{"formula": "bulk SnF4", "sg": "I4/mmm", "case": "etch reaction SnF4(s) + 3 CH3OH(g) → SnF(OCH3)3(g) + 3 HF(g)", "xc": "HSE06-D3(BJ)//r2SCAN+rVV10", "remark": "only r2SCAN+rVV10 has a lab check's verdict", "overall ΔE per removed atom [eV]": 2.50}
{"formula": "pristine Ta(110)", "case": "Si atom (in SiH; bonded to H, and to 4 Ta of the surface) of reacted SiH4 (split into SiH (on Ta) and 3 × H (on Ta)), areal coverage of 0.81 per square nanometer", "xc": "r2SCAN ΔSCF on r2SCAN+rVV10 geometries", "remark": "not checked against measurements; other products may be lower", "work-function-corrected Si 2p3/2 binding energy shift vs. Si with 4 bonded H neighbours in SiH₄ vapour (Φ of the adsorbate-free surface added) [eV]": -3.99, "silicon 2p3/2 chemical shift (initial-state part, relative to silicon bonded to 4 H in SiH₄ vapour, after adding the work function of the surface without adsorbates) [eV]": 0.18, "final-state (FS) term of the Si 2p3/2 CLS (ref. Si bound to 4 H in SiH₄ gas, adsorbate-free surface WF added) [eV]": -4.17}
{"formula": "gallium(III) nitride", "case": "pair made of lithium replacing gallium and aluminum replacing gallium, charge 0, spin 1, about C1 symmetry, nucleus: Ga with 4 N at 1.93 to 1.95 Å, 1.95 Å from the atom with the most spin, the higher in isotropic coupling's size of 2 such", "xc": "HSE06", "remark": "the isotropic part lacks core polarization", "⁶⁹Ga isotropic hyperfine coupling [MHz]": -52.2, "⁶⁹Ga anisotropic hyperfine parameter b (A∥ = a + 2b) [MHz]": 0.70}
{"formula": "pristine Mo(110)", "case": "ordered monolayer of the carboxylic acid C12H22O2 (R-COOH → RCOO* + ½ H2, R = undec-10-enyl)", "xc": "BEEF-vdW on rev-vdW-DF2 geometries", "remark": "not checked against measurements; a small difference, which magnifies errors; at one density or more, a carboxylate has bent over, and binds through its carbon too", "ΔE per added molecule (3.58 → 4.09 molecules/nm², ΔE < 0 favorable) [eV]": -1.9, "ΔE per added molecule (4.09 → 4.77 molecules/nm², ΔE < 0 favorable) [eV]": -2.4}
{"formula": "bare Nb(110) surface", "case": "etch step CF4(g) → CF (on 3 Nb) + 3 F (each on 3 Nb) (CF4 breaking its C-F bond), 1.23 nm² supercell", "xc": "r2SCAN+rVV10", "remark": "not checked against measurements", "pre-reaction adsorption energy, negative for a bound state [eV]": -0.18, "product energy with respect to the separated reactants [eV]": -7.55}
{"formula": "an antiparallel bilayer of H-WTe2 on HfS2 midway between AbC AcA and AbC BaB stacking", "case": "sites lettered from the bottom, anions in capitals, strained to a common lattice", "xc": "LDA", "remark": "not checked against measurements; rough, as the gap is nearly or fully closed", "energy relative to AbC AcA stacking [meV per unit cell]": 39.15, "distance from the top atomic plane of the lower layer to the bottom atomic plane of the upper layer [Å]": 3.199, "out-of-plane potential difference (top minus bottom, in vacuum) [mV]": 500.2}
{"formula": "activated complex in the gas-phase protolytic reaction between Al(CH₃)ClF and HF that yields AlClF₂ and CH₄", "case": "S = 0 pathway", "xc": "ωB97X-D3(BJ)", "r(Al–C) for the bond being broken [Å]": 2.03, "MBO of the breaking Al–C bond": 0.85, "r(H–F) for the bond being broken [Å]": 1.07, "MBO of the breaking H–F bond": 0.57, "incipient Al–F bond distance [Å]": 1.89, "Mayer bond order (MBO) of the Al–F bond being formed": 0.52}
{"formula": "zinc-blende BP", "sg": "F-43m", "case": "K on B's site, in the growth that favours it most, with chemical potentials relative to the elements of -0.59 eV for K and -0.41 eV for B", "xc": "r2SCAN with HSE06 band edges", "remark": "not converged with the cell's size; an unsure finite-size correction; not checked against measurements", "defect formation energy of the +3 charge state for EF at the valence band edge [eV]": 8.98}
{"formula": "tungsten", "sg": "Im3̄m, #229", "case": "ordered substitutional alloy with Al occupying 1/16 of the W sites, uncharged W₁₅Al ordered cell, symmetry Pm-3m, pulled along [100] under uniaxial stress", "xc": "r2SCAN", "ε_trans (⊥ load, ⊥ [010]) at ε_axial = +15% [%]": -4.6, "ε_trans (⊥ load, ⊥ [010]) at ε_axial = +17.5% [%]": -5.6}
{"formula": "amorphous indium gallium oxide with an atomic In:Ga ratio of 2:1", "case": "In atom (bonded to 5 O; 2.63 Å from the defect) at an O vacancy holding two H (charge +2; as one H on metal and a hydroxyl; the missing O was bonded to 2 In and 1 Ga; nearest metals Ga at 1.9 Å, In at 2.2 Å, In at 2.2 Å, In at 3.4 Å and In at 3.7 Å)", "xc": "LAK on r2SCAN geometries", "remark": "such values missed their lab check, which had only other elements; a learned potential made the glass", "C_Q(¹¹⁵In) [MHz]": 275}
{"formula": "transition state in the aqueous cleavage of the Ge-H bond of Ge(GeH3)3-H (a cluster model of germanium) by water (helped by H3PO4)", "case": "3 further explicit waters, etchant at 1 mol/L, direct path with no adduct; at this point: Ge-O forms, Ge-H breaks and 3 H transfers", "xc": "B3LYP-D4/C-PCM", "Ge-H bond distance (bond to the leaving group) [Å]": 1.805, "magnitude of the imaginary vibrational frequency [1/cm]": 712, "Ge···O distance for the bond being formed [Å]": 2.404, "∠(incoming group···central atom–leaving group) [deg]": 176}
{"formula": "bare Co(0001)", "case": "band of the Mo-O stretch of O bonded to Co and Mo (one mode per cell) at the reacting site after the step MoO2Cl2 → MoO2Cl* + Cl*, 0.8 nm² cell", "xc": "rev-vdW-DF2", "remark": "the product may have lower forms", "average length of the stretching bonds [Å]": 1.772}